crystal	symmetry	theory	result
LiMgBeH5	C2/c	r2SCAN with spin–orbit coupling	magnitude of the valence-band spin splitting 0.00 meV; valence-band spin-splitting constant 0.00 eV Å; CB spin splitting 0.00 meV; spin-splitting coefficient α for conduction electrons 0.00 eV Å
Ca2PaScP4	P2/m	r2SCAN with spin–orbit coupling	magnitude of the valence-band spin splitting 0.00 meV; valence-band spin-splitting constant 0.00 eV Å; CB spin splitting 0.00 meV; spin-splitting coefficient α for conduction electrons 0.00 eV Å
alpha-Si3N4	P31c	r2SCAN with spin–orbit coupling	magnitude of the valence-band spin splitting 0.00 meV; CB spin splitting 0.00 meV
Rb3AsF6	R3	r2SCAN with spin–orbit coupling	magnitude of the valence-band spin splitting 0.00 meV; CB spin splitting 12 meV; spin-splitting coefficient α for conduction electrons 0.09 eV Å
Na4BaCl6	Cmcm	r2SCAN with spin–orbit coupling	magnitude of the valence-band spin splitting 0.00 meV; valence-band spin-splitting constant 0.00 eV Å; CB spin splitting 0.00 meV; spin-splitting coefficient α for conduction electrons 0.00 eV Å
Rb5CuO2Te	P4/mmm	r2SCAN with spin–orbit coupling	magnitude of the valence-band spin splitting 0.00 meV; valence-band spin-splitting constant 0.00 eV Å; CB spin splitting 0.00 meV; spin-splitting coefficient α for conduction electrons 0.00 eV Å
La2(CN2)NI	Cmmm	r2SCAN with spin–orbit coupling	magnitude of the valence-band spin splitting 0.00 meV; valence-band spin-splitting constant 0.00 eV Å; CB spin splitting 0.00 meV; spin-splitting coefficient α for conduction electrons 0.00 eV Å
RbKSrCl4	I4mm	r2SCAN with spin–orbit coupling	magnitude of the valence-band spin splitting 0.00 meV; CB spin splitting 0.00 meV
UH12C8O6	P-1	r2SCAN with spin–orbit coupling	magnitude of the valence-band spin splitting 0.00 meV; valence-band spin-splitting constant 0.00 eV Å; CB spin splitting 0.00 meV; spin-splitting coefficient α for conduction electrons 0.00 eV Å
KBaAsO4	Pnma	r2SCAN with spin–orbit coupling	magnitude of the valence-band spin splitting 0.00 meV; valence-band spin-splitting constant 0.00 eV Å; CB spin splitting 0.00 meV; spin-splitting coefficient α for conduction electrons 0.00 eV Å
LaMg3Bi3	P63/m	r2SCAN with spin–orbit coupling	magnitude of the valence-band spin splitting 0.00 meV; valence-band spin-splitting constant 0.00 eV Å; CB spin splitting 0.00 meV; spin-splitting coefficient α for conduction electrons 0.00 eV Å
K3AsS3	P213	r2SCAN with spin–orbit coupling	magnitude of the valence-band spin splitting 6 meV; CB spin splitting 10 meV